- wurtzite AlN in P63mc, silver on the aluminum site, charge 0, spin 1, about C1 symmetry, nucleus: N with 3 Al at 1.83 to 1.87 Å and 1 Ag at 2.12 Å, 3.49 Å from the atom with the most spin: PBEsol on HSE06 geometries ¹⁴N isotropic hyperfine coupling constant 3.28 MHz, dipolar hyperfine coupling T of ¹⁴N (A∥ = A_iso + 2T) 4.96 MHz, ¹⁴N nuclear quadrupole coupling constant 2.17 MHz, Voronoi spin population of the atom 0.239 electrons
- c-BN, vacancy–silicon complex (Vac_N–Si_B), charge +1, spin 1/2, about Cs symmetry, nucleus: N with 4 B at 1.52 to 1.56 Å, 1.52 Å from the atom with the most spin, mean of 2 alike: r2SCAN on HSE06 geometries (remark: in a test radical the isotropic part was over 25% off the all-electron value) ¹⁴N isotropic hyperfine coupling constant 11.8 MHz, dipolar hyperfine coupling T of ¹⁴N (A∥ = A_iso + 2T) 2.37 MHz